Simulation summary

Crystal	Theory	γ_surf [J m-2]
monoclinic Ga2CaO4(111) surface	r2SCAN	1.26